Relaxed structures from a DFT study of Cl on C's site in SiC (F-43m)

They can include metastable forms and reference structures, such as a clean host or a free molecule. Learned potentials proposed many of the starting structures, and made any amorphous part.

A periodic cell (C107ClSi108, charge +1), relaxed in HSE06:
216
Lattice="0 13.0701 0 -13.0701 0 0 0 0 13.0701" pbc="T T T"
Si -8.713 4.357 0
Si -2.179 10.892 0
C -11.981 1.089 1.087
C -7.65 1.099 1.063
C -3.242 1.08 1.063
C -9.806 3.269 1.088
C -5.455 3.293 1.063
C -1.078 3.272 1.085
C -11.98 5.449 1.087
C -7.625 5.449 1.088
C -3.263 5.457 1.085
C -9.806 7.623 1.087
C -5.446 7.624 1.087
C -1.086 7.625 1.087
C -11.982 9.799 1.087
C -7.628 9.791 1.085
C -3.266 9.799 1.088
C -9.814 11.977 1.085
C -5.436 11.955 1.063
C -1.086 11.98 1.088
Si -4.103 2.432 1.925
Si -6.788 12.817 1.925
Si -13.061 2.182 2.174
Si -8.734 2.182 2.174
Si -10.898 4.36 2.175
Si -6.539 4.377 2.174
Si -2.145 4.39 2.163
Si -13.062 6.543 2.175
Si -8.716 6.542 2.175
Si -4.353 6.544 2.174
Si -10.899 8.706 2.175
Si -6.539 8.704 2.174
Si -2.176 8.707 2.175
Si -13.064 10.889 2.175
Si -8.746 10.859 2.163
Si -4.353 10.871 2.174
Si -10.901 13.066 2.174
Si -2.158 13.066 2.174
C -9.805 1.089 3.267
Cl -5.446 1.089 3.267
C -1.087 1.089 3.267
C -11.981 3.269 3.267
C -7.65 3.293 3.258
C -3.242 3.293 3.277
C -5.446 5.448 3.267
C -9.814 5.457 3.264
C -1.078 5.457 3.27
C -11.981 7.624 3.267
C -7.626 7.624 3.267
C -3.266 7.624 3.267
C -9.814 9.791 3.27
C -5.446 9.8 3.267
C -1.078 9.791 3.264
C -11.981 11.979 3.267
C -7.65 11.955 3.277
C -3.242 11.955 3.258
Si -10.901 2.182 4.361
Si -2.158 2.182 4.36
Si -13.064 4.36 4.36
Si -8.746 4.39 4.371
Si -4.353 4.377 4.36
Si -10.899 6.543 4.36
Si -6.539 6.544 4.361
Si -2.176 6.542 4.36
Si -13.062 8.706 4.36
Si -8.716 8.707 4.36
Si -4.353 8.704 4.361
Si -10.898 10.889 4.36
Si -6.539 10.871 4.36
Si -2.145 10.859 4.371
Si -13.061 13.066 4.361
Si -8.734 13.066 4.36
Si -6.788 2.432 4.61
Si -4.103 12.817 4.61
C -11.981 1.089 5.447
C -9.814 3.272 5.45
C -1.086 3.269 5.447
C -11.982 5.449 5.448
C -3.266 5.449 5.447
C -7.628 5.457 5.45
C -9.806 7.625 5.448
C -5.446 7.624 5.447
C -1.086 7.623 5.448
C -11.98 9.799 5.448
C -7.625 9.799 5.447
C -3.263 9.791 5.45
C -9.806 11.98 5.447
C -1.078 11.977 5.45
C -7.65 1.08 5.471
C -3.242 1.099 5.471
C -5.436 3.293 5.471
C -5.455 11.955 5.471
Si -13.064 2.181 6.538
Si -10.902 4.363 6.541
Si -2.179 4.357 6.535
Si -8.719 6.545 6.541
Si -4.354 6.542 6.538
Si 0.001 6.536 6.538
Si -10.893 8.712 6.538
Si -6.538 8.707 6.538
Si -2.172 8.704 6.541
Si -13.06 10.886 6.541
Si -8.713 10.892 6.535
Si -10.898 13.067 6.538
Si -8.746 2.193 6.568
Si -4.353 2.182 6.555
Si -6.55 4.39 6.568
Si -4.342 10.859 6.568
Si -6.539 13.066 6.555
Si -2.145 13.055 6.568
C -9.814 1.086 7.635
C -5.446 1.089 7.626
C -1.078 1.092 7.635
C -11.982 3.27 7.627
C -7.628 3.272 7.635
C -3.266 3.269 7.627
C -9.804 5.448 7.626
C -1.09 5.445 7.624
C -5.443 5.457 7.635
C -11.981 7.624 7.625
C -7.626 7.625 7.627
C -3.266 7.623 7.627
C -9.802 9.803 7.624
C -5.449 9.791 7.635
C -1.087 9.801 7.626
C -11.98 11.979 7.627
C -7.625 11.98 7.627
C -3.263 11.977 7.635
Si -10.899 2.182 8.721
Si -6.539 2.182 8.722
Si -2.176 2.181 8.72
Si -8.72 4.363 8.723
Si -4.354 4.36 8.72
Si 0.001 4.36 8.715
Si -10.894 6.537 8.716
Si -6.538 6.543 8.721
Si -2.175 6.536 8.715
Si -13.068 8.711 8.716
Si -8.716 8.712 8.715
Si -4.353 8.706 8.721
Si -10.893 10.889 8.715
Si -6.538 10.889 8.72
Si -2.172 10.886 8.723
Si -13.062 13.067 8.721
Si -8.716 13.067 8.72
Si -4.353 13.066 8.722
C -11.981 1.089 9.802
C -7.626 1.089 9.802
C -3.266 1.089 9.802
C -9.806 3.27 9.804
C -5.446 3.269 9.802
C -1.086 3.27 9.801
C -11.981 5.447 9.802
C -7.626 5.449 9.804
C -3.266 5.449 9.801
C -9.804 7.624 9.802
C -5.446 7.624 9.802
C -1.088 7.624 9.802
C -11.981 9.801 9.802
C -7.626 9.799 9.801
C -3.266 9.799 9.804
C -9.806 11.979 9.801
C -5.446 11.979 9.802
C -1.086 11.979 9.804
Si -13.062 2.182 10.884
Si -8.716 2.181 10.885
Si -4.353 2.182 10.883
Si -10.893 4.36 10.89
Si -6.538 4.36 10.885
Si -2.172 4.363 10.882
Si -13.068 6.537 10.889
Si -8.716 6.536 10.89
Si -4.353 6.543 10.884
Si -10.894 8.711 10.889
Si -6.538 8.706 10.884
Si -2.175 8.712 10.89
Si -8.719 10.886 10.882
Si -4.354 10.889 10.885
Si 0.001 10.889 10.89
Si -10.899 13.067 10.884
Si -6.539 13.066 10.883
Si -2.176 13.067 10.885
C -9.814 1.092 11.969
C -5.446 1.089 11.978
C -1.078 1.086 11.969
C -11.98 3.27 11.977
C -7.625 3.269 11.978
C -3.263 3.272 11.97
C -9.802 5.445 11.981
C -1.087 5.448 11.979
C -5.449 5.457 11.969
C -11.981 7.624 11.979
C -7.626 7.623 11.977
C -3.266 7.625 11.977
C -9.804 9.801 11.979
C -5.443 9.791 11.969
C -1.09 9.803 11.981
C -11.982 11.979 11.977
C -7.628 11.977 11.97
C -3.266 11.98 11.978
Si -6.539 2.182 13.05
Si -2.145 2.193 13.037
Si -4.342 4.39 13.037
Si -6.55 10.859 13.037
Si -8.746 13.055 13.037
Si -4.353 13.066 13.05
Si -10.898 2.181 13.067
Si -13.06 4.363 13.064
Si -10.893 6.536 13.067
Si -6.538 6.542 13.067
Si -2.172 6.545 13.064
Si -8.72 8.704 13.064
Si -4.354 8.707 13.067
Si 0.001 8.712 13.067
Si -10.902 10.886 13.064
Si -13.064 13.067 13.067

A periodic cell (C107ClSi108, charge +3), relaxed in HSE06:
216
Lattice="0 13.0701 0 -13.0701 0 0 0 0 13.0701" pbc="T T T"
Si -8.718 -0.001 0.001
Si -10.893 2.174 0.001
Si -6.538 2.174 0.006
Si -2.169 2.169 0.009
Si -13.062 4.353 0.007
Si -8.718 4.353 0.006
Si -4.352 4.353 0.01
Si -10.899 6.539 0.007
Si -6.539 6.539 0.01
Si -2.174 6.539 0.006
Si -8.723 8.723 0.009
Si -4.353 8.718 0.006
Si 0.001 8.718 0.001
Si -10.894 10.895 0.003
Si -6.539 10.899 0.007
Si -2.174 10.893 0.001
Si -13.067 13.067 0.003
Si -4.352 13.062 0.007
C -11.981 1.088 1.089
C -7.626 1.087 1.088
C -3.265 1.087 1.09
C -9.804 3.266 1.088
C -5.446 3.265 1.089
C -1.087 3.266 1.09
C -11.981 5.446 1.089
C -7.626 5.446 1.089
C -3.265 5.446 1.089
C -9.804 7.626 1.09
C -5.446 7.627 1.089
C -1.087 7.626 1.088
C -11.981 9.803 1.089
C -7.626 9.805 1.09
C -3.265 9.805 1.088
C -9.803 11.981 1.089
C -5.446 11.981 1.089
C -1.088 11.981 1.089
Si -2.174 -0.001 2.177
Si -8.723 2.169 2.169
Si -4.353 2.174 2.172
Si 0.001 2.174 2.177
Si -10.899 4.353 2.17
Si -6.539 4.353 2.167
Si -2.174 4.353 2.172
Si -13.062 6.539 2.17
Si -8.718 6.539 2.172
Si -4.352 6.539 2.167
Si -10.893 8.718 2.177
Si -6.538 8.718 2.172
Si -2.169 8.723 2.169
Si -13.067 10.895 2.175
Si -8.718 10.893 2.177
Si -4.352 10.899 2.17
Si -10.894 13.067 2.175
Si -6.539 13.062 2.17
C -9.805 1.087 3.265
C -5.44 1.078 3.256
C -1.09 1.09 3.268
C -11.982 3.266 3.265
C -7.628 3.263 3.261
C -3.267 3.267 3.268
C -5.446 5.446 3.26
C -1.078 5.441 3.256
C -9.814 5.451 3.256
C -11.98 7.626 3.265
C -7.624 7.625 3.268
C -3.263 7.628 3.261
C -9.802 9.802 3.268
C -5.451 9.814 3.256
C -1.087 9.805 3.265
C -11.981 11.981 3.266
C -7.626 11.98 3.265
C -3.265 11.982 3.265
Si -6.548 2.135 4.313
Si -10.901 2.169 4.347
Si -8.757 4.343 4.313
Si -4.358 4.358 4.325
Si -6.533 6.534 4.325
Si -2.135 6.549 4.313
Si -13.061 8.723 4.347
Si -4.343 8.757 4.313
Si -2.169 10.901 4.347
Si -8.723 13.061 4.347
Si 0.001 -0.001 4.352
Si -2.175 2.175 4.353
Si -13.064 4.353 4.352
Si -10.898 6.539 4.352
Si -8.717 8.717 4.353
Si -10.893 10.893 4.352
Si -6.538 10.898 4.352
Si -4.353 13.064 4.352
C -11.982 1.087 5.444
C -7.628 1.083 5.441
C -3.267 1.09 5.445
C -5.441 3.247 5.425
C -9.809 3.263 5.442
C -1.089 3.267 5.445
C -11.981 5.446 5.443
C -3.246 5.442 5.425
C -7.645 5.45 5.425
C -9.802 7.625 5.445
C -5.45 7.645 5.425
C -1.083 7.628 5.441
C -11.98 9.805 5.444
C -7.624 9.802 5.445
C -3.263 9.809 5.441
C -9.804 11.98 5.444
C -5.446 11.981 5.443
C -1.087 11.982 5.444
Si -6.768 4.124 6.302
Si -4.124 6.768 6.302
Si -8.757 2.135 6.521
Si -4.358 2.146 6.536
Si -13.064 2.174 6.531
Si -10.902 4.353 6.531
Si -2.146 4.358 6.536
Si -13.059 6.539 6.531
Si -8.745 6.534 6.536
Si -10.898 8.718 6.531
Si -6.533 8.745 6.536
Si -2.135 8.757 6.521
Si -13.062 10.899 6.531
Si -8.718 10.898 6.531
Si -4.352 10.902 6.531
Si -10.899 13.062 6.531
Si -6.539 13.06 6.531
Si -2.174 13.064 6.531
C -9.814 1.078 7.629
C -5.446 1.082 7.624
C -1.078 1.078 7.619
C -7.645 3.247 7.628
C -3.247 3.247 7.62
C -11.981 3.265 7.624
C -9.81 5.446 7.624
Cl -5.446 5.446 7.624
C -1.082 5.446 7.624
C -11.981 7.627 7.624
C -7.645 7.645 7.62
C -3.247 7.645 7.628
C -9.814 9.814 7.619
C -5.446 9.81 7.624
C -1.078 9.814 7.629
C -11.981 11.981 7.624
C -7.626 11.981 7.624
C -3.265 11.981 7.624
Si -6.533 2.146 8.712
Si -2.135 2.135 8.727
Si -10.898 2.174 8.717
Si -13.059 4.353 8.717
Si -8.745 4.358 8.712
Si -10.902 6.539 8.717
Si -2.146 6.534 8.712
Si -13.064 8.718 8.717
Si -4.358 8.745 8.712
Si -8.757 8.757 8.727
Si -10.899 10.899 8.717
Si -6.539 10.902 8.717
Si -2.174 10.898 8.717
Si -13.062 13.062 8.717
Si -8.718 13.064 8.717
Si -4.352 13.06 8.717
Si -4.124 4.124 8.946
Si -6.768 6.768 8.946
C -11.98 1.087 9.804
C -7.624 1.09 9.803
C -3.263 1.083 9.806
C -5.45 3.247 9.823
C -9.802 3.267 9.803
C -1.083 3.263 9.806
C -11.981 5.446 9.805
C -7.645 5.442 9.823
C -3.247 5.45 9.823
C -9.809 7.628 9.806
C -5.441 7.645 9.823
C -1.089 7.625 9.803
C -11.982 9.805 9.804
C -7.628 9.809 9.806
C -3.267 9.802 9.803
C -9.804 11.982 9.804
C -5.446 11.981 9.805
C -1.087 11.98 9.804
Si -10.893 -0.001 10.896
Si -4.343 2.135 10.935
Si -13.061 2.169 10.901
Si -8.717 2.175 10.895
Si -2.135 4.343 10.935
Si -10.898 4.353 10.896
Si -6.533 4.358 10.923
Si -13.064 6.539 10.896
Si -8.757 6.549 10.935
Si -4.358 6.534 10.923
Si -10.901 8.723 10.901
Si -2.175 8.717 10.895
Si -6.548 8.757 10.935
Si -8.723 10.901 10.901
Si -4.353 10.898 10.896
Si 0.001 10.893 10.896
Si -6.538 13.064 10.896
Si -2.169 13.061 10.901
C -9.802 1.09 11.98
C -5.451 1.078 11.992
C -1.087 1.087 11.983
C -11.98 3.266 11.983
C -7.624 3.267 11.98
C -3.263 3.263 11.987
C -9.814 5.441 11.992
C -5.446 5.446 11.988
C -1.078 5.451 11.992
C -11.982 7.626 11.983
C -7.628 7.628 11.987
C -3.267 7.625 11.98
C -9.805 9.805 11.983
C -5.44 9.814 11.992
C -1.09 9.802 11.98
C -11.981 11.981 11.982
C -7.626 11.982 11.983
C -3.265 11.98 11.983

A periodic cell (C107ClSi108, charge +3), relaxed in HSE06:
216
Lattice="0 13.0701 0 -13.0701 0 0 0 0 13.0701" pbc="T T T"
Si -10.893 2.146 0.001
Si -8.682 4.358 0.001
Si -2.21 6.534 0.001
Si -13.069 8.745 0.001
C -11.981 1.082 1.089
C -7.613 1.078 1.083
C -3.279 1.078 1.094
C -9.782 3.247 1.084
C -1.11 3.247 1.093
C -5.446 3.265 1.089
Cl -11.981 5.446 1.089
C -7.617 5.446 1.089
C -3.275 5.446 1.089
C -9.782 7.645 1.093
C -5.446 7.627 1.089
C -1.11 7.645 1.084
C -11.981 9.81 1.089
C -7.613 9.814 1.094
C -3.279 9.814 1.083
C -9.8 11.981 1.089
C -5.446 11.981 1.089
C -1.092 11.981 1.089
Si -13.069 2.146 2.176
Si -8.67 2.135 2.191
Si -4.363 2.174 2.181
Si -6.525 4.353 2.182
Si -2.21 4.358 2.176
Si -8.682 6.534 2.176
Si -4.367 6.539 2.182
Si -10.893 8.745 2.176
Si -6.529 8.718 2.181
Si -2.222 8.757 2.191
Si -8.709 10.898 2.181
Si -4.365 10.899 2.182
Si -0.004 10.902 2.182
Si -10.888 13.06 2.182
Si -6.527 13.062 2.182
Si -2.183 13.064 2.181
Si -10.659 4.124 2.41
Si -0.233 6.768 2.41
C -9.799 1.083 3.271
C -5.445 1.087 3.269
C -1.09 1.09 3.267
C -11.985 3.247 3.288
C -7.618 3.263 3.271
C -3.267 3.267 3.267
C -5.446 5.446 3.269
C -1.11 5.441 3.288
C -9.782 5.45 3.288
C -11.977 7.645 3.288
C -7.625 7.624 3.267
C -3.274 7.628 3.271
C -9.802 9.802 3.267
C -5.447 9.805 3.269
C -1.093 9.809 3.271
C -11.981 11.981 3.269
C -7.622 11.98 3.269
C -3.27 11.982 3.269
Si -4.358 -0.001 4.361
Si -10.878 2.135 4.399
Si -6.526 2.169 4.366
Si -2.182 2.175 4.359
Si -8.67 4.343 4.399
Si -13.069 4.358 4.388
Si -4.363 4.353 4.361
Si -10.893 6.534 4.388
Si -6.529 6.539 4.361
Si -2.222 6.549 4.399
Si -8.71 8.717 4.359
Si -4.366 8.723 4.366
Si -0.014 8.757 4.399
Si -10.888 10.898 4.361
Si -6.534 10.893 4.361
Si -2.188 10.901 4.366
Si -8.704 13.061 4.366
Si -0.004 13.064 4.361
C -7.622 1.087 5.448
C -3.267 1.09 5.445
C -5.445 3.266 5.447
C -1.09 3.267 5.445
C -9.802 7.624 5.445
C -5.447 7.626 5.447
C -7.625 9.802 5.445
C -3.27 9.805 5.448
C -9.801 11.98 5.447
C -5.446 11.981 5.446
C -1.091 11.982 5.447
C -11.986 1.078 5.457
C -9.799 3.263 5.452
C -11.981 5.446 5.453
C -3.279 5.441 5.457
C -7.613 5.451 5.457
C -1.093 7.628 5.452
C -11.976 9.814 5.457
Si -2.183 -0.001 6.535
Si -8.704 2.169 6.543
Si -4.358 2.174 6.535
Si -0.004 2.174 6.541
Si -10.888 4.353 6.545
Si -6.527 4.353 6.542
Si -2.183 4.353 6.541
Si -8.709 6.539 6.541
Si -4.365 6.539 6.542
Si -0.004 6.539 6.545
Si -10.888 8.718 6.541
Si -6.534 8.718 6.535
Si -2.188 8.723 6.543
Si -8.709 10.893 6.535
Si -4.36 10.895 6.537
Si -0.004 10.899 6.542
Si -10.888 13.062 6.542
Si -6.532 13.067 6.537
C -9.801 1.087 7.625
C -5.446 1.088 7.624
C -1.091 1.087 7.623
C -11.981 3.265 7.624
C -7.622 3.266 7.625
C -3.27 3.266 7.623
C -9.8 5.446 7.624
C -5.446 5.446 7.624
C -1.092 5.446 7.624
C -11.981 7.627 7.624
C -7.622 7.626 7.623
C -3.27 7.626 7.625
C -9.801 9.805 7.623
C -5.446 9.803 7.624
C -1.091 9.805 7.625
C -11.981 11.981 7.624
C -7.623 11.981 7.624
C -3.269 11.981 7.624
Si -8.709 -0.001 8.712
Si -10.888 2.174 8.707
Si -6.534 2.174 8.712
Si -2.188 2.169 8.704
Si -8.709 4.353 8.707
Si -4.365 4.353 8.705
Si -0.004 4.353 8.702
Si -10.888 6.539 8.702
Si -6.527 6.539 8.705
Si -2.183 6.539 8.707
Si -8.704 8.723 8.704
Si -4.358 8.718 8.712
Si -0.004 8.718 8.707
Si -10.888 10.899 8.705
Si -6.532 10.895 8.71
Si -2.183 10.893 8.712
Si -4.36 13.067 8.71
Si -0.004 13.062 8.705
C -11.976 1.078 9.79
C -7.625 1.09 9.802
C -3.27 1.087 9.8
C -9.802 3.267 9.802
C -5.447 3.266 9.8
C -1.093 3.263 9.796
C -11.981 5.446 9.794
C -7.613 5.44 9.79
C -3.279 5.451 9.79
C -9.799 7.628 9.796
C -5.445 7.626 9.8
C -1.09 7.624 9.802
C -11.986 9.814 9.79
C -7.622 9.805 9.8
C -3.267 9.802 9.802
C -9.801 11.982 9.8
C -5.446 11.981 9.801
C -1.091 11.98 9.8
Si -0.014 2.135 10.848
Si -2.222 4.343 10.848
Si -8.67 6.549 10.848
Si -10.878 8.757 10.848
Si -6.534 -0.001 10.886
Si -8.71 2.175 10.888
Si -4.366 2.169 10.882
Si -10.893 4.358 10.859
Si -6.529 4.353 10.886
Si -13.069 6.534 10.859
Si -4.363 6.539 10.886
Si -6.526 8.723 10.882
Si -2.182 8.717 10.888
Si -8.704 10.901 10.882
Si -4.358 10.893 10.886
Si -0.004 10.898 10.886
Si -10.888 13.064 10.886
Si -2.188 13.061 10.882
C -9.802 1.09 11.98
C -5.447 1.087 11.978
C -1.093 1.083 11.976
C -11.977 3.247 11.959
C -7.625 3.267 11.98
C -3.274 3.263 11.976
C -9.782 5.441 11.959
C -5.446 5.446 11.978
C -1.11 5.45 11.959
C -11.985 7.645 11.959
C -7.618 7.628 11.976
C -3.267 7.624 11.98
C -9.799 9.809 11.976
C -5.445 9.805 11.978
C -1.09 9.802 11.98
C -11.981 11.981 11.978
C -7.622 11.982 11.978
C -3.27 11.98 11.978
Si -0.233 4.124 12.837
Si -10.659 6.768 12.837
Si -2.222 2.135 13.056
Si -6.529 2.174 13.066
Si -4.367 4.353 13.065
Si -6.525 6.539 13.065
Si -4.363 8.718 13.066
Si -8.67 8.757 13.056
Si -10.888 10.902 13.065
Si -6.527 10.899 13.065
Si -2.183 10.898 13.066
Si -8.709 13.064 13.066
Si -4.365 13.062 13.065
Si -0.004 13.059 13.065

A periodic cell (C107ClSi108, charge +1), relaxed in HSE06:
216
Lattice="0 13.0701 0 -13.0701 0 0 0 0 13.0701" pbc="T T T"
C -11.981 1.087 1.089
C -7.613 1.078 1.086
C -3.279 1.078 1.091
C -9.777 3.242 1.079
C -1.115 3.242 1.098
C -5.446 3.266 1.089
Cl -11.981 5.446 1.088
C -7.622 5.446 1.089
C -3.27 5.446 1.089
C -9.777 7.65 1.098
C -5.446 7.626 1.089
C -1.115 7.65 1.079
C -11.981 9.805 1.089
C -7.613 9.814 1.091
C -3.279 9.814 1.086
C -9.801 11.981 1.089
C -5.446 11.981 1.089
C -1.091 11.981 1.089
Si -8.681 2.145 2.192
Si -4.363 2.176 2.181
Si -0.004 2.158 2.181
Si -6.526 4.353 2.182
Si -2.199 4.353 2.181
Si -8.693 6.539 2.181
Si -4.366 6.539 2.182
Si -10.888 8.734 2.181
Si -6.529 8.716 2.181
Si -2.212 8.747 2.192
Si -8.711 10.898 2.181
Si -4.365 10.899 2.181
Si -0.004 10.901 2.182
Si -10.888 13.061 2.182
Si -6.527 13.062 2.181
Si -2.181 13.064 2.181
Si -10.638 4.103 2.431
Si -0.254 6.788 2.431
C -9.798 1.078 3.271
C -5.445 1.086 3.269
C -1.091 1.086 3.268
C -11.991 3.242 3.292
C -7.613 3.263 3.271
C -3.271 3.266 3.268
C -5.446 5.446 3.269
C -1.115 5.436 3.292
C -9.777 5.456 3.293
C -11.972 7.65 3.293
C -7.621 7.625 3.268
C -3.279 7.628 3.271
C -9.802 9.806 3.268
C -5.447 9.806 3.269
C -1.094 9.814 3.271
C -11.981 11.981 3.269
C -7.621 11.98 3.269
C -3.271 11.982 3.269
Si -4.358 -0.001 4.359
Si -10.877 2.145 4.389
Si -6.525 2.172 4.362
Si -2.178 2.179 4.356
Si -8.681 4.342 4.389
Si -4.363 4.354 4.359
Si -0.004 4.353 4.376
Si -10.888 6.539 4.376
Si -6.529 6.538 4.359
Si -2.212 6.55 4.389
Si -8.714 8.713 4.356
Si -4.367 8.72 4.362
Si -0.015 8.746 4.389
Si -10.889 10.898 4.359
Si -6.534 10.893 4.359
Si -2.185 10.902 4.362
Si -8.707 13.06 4.362
Si -0.003 13.064 4.359
C -7.623 1.087 5.447
C -3.267 1.09 5.445
C -5.445 3.266 5.449
C -1.091 3.266 5.448
C -11.981 5.446 5.448
C -9.802 7.625 5.448
C -5.447 7.626 5.449
C -7.625 9.802 5.445
C -3.269 9.804 5.447
C -9.801 11.98 5.449
C -5.446 11.981 5.447
C -1.091 11.982 5.449
C -11.984 1.078 5.457
C -9.798 3.263 5.456
C -7.613 5.449 5.457
C -3.279 5.443 5.457
C -1.094 7.628 5.456
C -11.978 9.814 5.457
Si -2.181 -0.001 6.536
Si -8.707 2.172 6.544
Si -4.358 2.175 6.536
Si -0.003 2.176 6.541
Si -10.888 4.353 6.543
Si -6.527 4.353 6.542
Si -2.181 4.354 6.541
Si -8.711 6.538 6.541
Si -4.365 6.538 6.542
Si -0.004 6.539 6.543
Si -10.889 8.716 6.541
Si -6.534 8.716 6.536
Si -2.185 8.72 6.544
Si -8.711 10.893 6.536
Si -4.359 10.894 6.537
Si -0.004 10.899 6.542
Si -10.888 13.062 6.542
Si -6.533 13.068 6.537
C -9.801 1.086 7.625
C -5.446 1.088 7.624
C -1.091 1.086 7.622
C -11.981 3.266 7.624
C -7.621 3.266 7.625
C -3.271 3.266 7.623
C -9.801 5.446 7.624
C -5.446 5.446 7.624
C -1.091 5.446 7.624
C -11.981 7.626 7.624
C -7.621 7.626 7.623
C -3.271 7.626 7.625
C -9.801 9.806 7.623
C -5.446 9.804 7.624
C -1.091 9.806 7.625
C -11.981 11.981 7.624
C -7.623 11.981 7.624
C -3.269 11.981 7.624
Si -8.711 -0.001 8.711
Si -10.889 2.176 8.706
Si -6.534 2.175 8.711
Si -2.185 2.172 8.703
Si -8.711 4.354 8.706
Si -4.365 4.353 8.705
Si -0.004 4.353 8.704
Si -10.888 6.539 8.704
Si -6.527 6.538 8.705
Si -2.181 6.538 8.706
Si -8.707 8.72 8.703
Si -4.358 8.716 8.711
Si -0.003 8.716 8.706
Si -10.888 10.899 8.705
Si -6.533 10.894 8.711
Si -2.181 10.893 8.711
Si -4.359 13.068 8.71
Si -0.004 13.062 8.705
C -11.978 1.078 9.791
C -7.625 1.09 9.802
C -3.269 1.087 9.8
C -9.802 3.266 9.799
C -5.447 3.266 9.799
C -1.094 3.263 9.791
C -11.981 5.446 9.8
C -7.613 5.443 9.791
C -3.279 5.449 9.791
C -9.799 7.628 9.791
C -5.445 7.626 9.799
C -1.091 7.625 9.799
C -11.984 9.814 9.791
C -7.623 9.804 9.8
C -3.267 9.802 9.802
C -9.801 11.982 9.799
C -5.446 11.981 9.801
C -1.091 11.98 9.799
Si -6.534 -0.001 10.888
Si -0.015 2.145 10.858
Si -8.714 2.179 10.891
Si -4.367 2.172 10.885
Si -2.212 4.342 10.858
Si -10.888 4.353 10.871
Si -6.529 4.354 10.888
Si -8.68 6.55 10.858
Si -4.363 6.538 10.888
Si -0.004 6.539 10.871
Si -10.877 8.747 10.858
Si -6.525 8.72 10.885
Si -2.178 8.713 10.891
Si -8.707 10.902 10.885
Si -4.358 10.893 10.888
Si -0.003 10.898 10.888
Si -10.889 13.064 10.888
Si -2.185 13.06 10.885
C -9.802 1.086 11.979
C -5.447 1.086 11.978
C -1.094 1.078 11.976
C -11.971 3.242 11.955
C -7.621 3.266 11.979
C -3.279 3.263 11.976
C -9.777 5.436 11.955
C -5.446 5.446 11.979
C -1.115 5.455 11.955
C -11.991 7.65 11.955
C -7.613 7.628 11.976
C -3.271 7.625 11.979
C -9.799 9.814 11.976
C -5.445 9.806 11.978
C -1.091 9.806 11.979
C -11.981 11.981 11.979
C -7.621 11.982 11.978
C -3.271 11.98 11.978
Si -0.253 4.103 12.816
Si -10.639 6.788 12.816
Si -2.212 2.145 13.055
Si -10.888 2.158 13.066
Si -6.529 2.176 13.067
Si -8.693 4.353 13.066
Si -4.366 4.353 13.065
Si -6.526 6.539 13.065
Si -2.199 6.539 13.066
Si -8.68 8.747 13.055
Si -4.363 8.716 13.066
Si -0.004 8.734 13.066
Si -10.888 10.901 13.065
Si -6.527 10.899 13.066
Si -2.181 10.898 13.067
Si -8.711 13.064 13.067
Si -4.365 13.062 13.066
Si -0.004 13.061 13.065
